| Compound | Space group | Case | Method | Remark | Result |
|---|---|---|---|---|---|
| MgZn3O4 | P3m1 | +3% uniaxial strain along [0001] | rigid-ion Morse (force field) | - | mean atomic volume 11.8 Å³/atom |
| CoNiSi4 | R-3m, #166 | - | MACE-MPA-0 (machine-learned potential) | - | mean atomic volume 13.1 Å³/atom |
| RbPbI2Br | Pmmm, #47 | under an applied pressure of 2 GPa | LDA | - | maximum distance from Rb to its first-shell neighbors 4.130 Å; ΔV/V -8.274 % |
| ordered Sn0.5Si0.25Ge0.25O2 | Pmmn, #59 | - | LDA | doubtful: it includes the strain energy of another functional's geometry | E − E(Imm2 ordering) -3.261 meV/atom |
| ordered Mg0.625Cd0.375Se | P222, #16 | - | PET-MAD-S 1.6 (machine-learned potential) | - | enthalpy of formation -1.21 eV atom⁻¹ |
| CsPbCl2I | Pmmm, #47 | - | LDA | - | theoretical Eg (direct) 2.706 eV |
| Cr2FeRuN | P4/mmm | at 4.5 GPa | PBEsol | - | mean atomic volume 10.3 Å³/atom |
| Sn2Si4CGe5 | P1, #1 | under +1.5% shear between [001] and [010] | PBE | doubtful: it relaxed to a cell whose proportions differ from the given one's by over 8% | total energy per atom referenced to zero strain 0.721 meV/atom; σ_shear 0.716 GPa |
| Ni4AlAs3 | P-6m2, #187 | - | PBEsol | - | mean atomic volume 13.8 Å³/atom |
| AuGaS2 | P3m1, #156 | - | MACE-MPA-0 (machine-learned potential) | - | bulk elastic modulus 59 GPa |
| cadmium diiodide | P42/nmc, #137 | cell parameters taken from HgI2 | r2SCAN+D3(BJ) | - | average electron effective mass 0.26 mₑ |
| ordered GeS0.125Se0.875 | Pm, #6 | under biaxial strain of -1.5% in the (001) plane | PBE | - | hole effective mass (harmonic mean over directions) 0.365 mₑ |